Q: What does CCSD(T) at the basis limit give for the formation of ClH₂Si–AlCl–Cl by insertion of AlCl into ClH₂Si–Cl?
A: The insertion barrier ΔE‡ is 77.24 kJ mol⁻¹ and the ΔE of reaction is -120.88 kJ mol⁻¹.

Task: estimate the r2SCAN (Psi4) result for the insertion of As(NH2) into H3Si-SiH3.
Answer: insertion barrier ΔE‡ -10.76 kJ mol⁻¹, ΔE of reaction -215.36 kJ mol⁻¹ and triplet energy of the inserting species relative to its singlet -48.55 kJ mol⁻¹

Task: estimate the CCSD(T) (Psi4, jul-cc-pV(D+d)Z) result for the insertion of BCl into the H₃Si–SiH₃ bond.
Answer: insertion barrier ΔE‡ 84.96 kJ mol⁻¹, ΔE of reaction -196.61 kJ mol⁻¹ and triplet energy of the inserting species relative to its singlet 244.62 kJ mol⁻¹

Task: estimate the ωB97M-V (Psi4, def2-TZVPD) result for the insertion of Si(OH)(SiH₃) into the H₃Si–SiH₃ bond.
Answer: insertion barrier ΔE‡ 18.54 kJ mol⁻¹, ΔE of reaction -168.79 kJ mol⁻¹ and triplet energy of the inserting species relative to its singlet 129.77 kJ mol⁻¹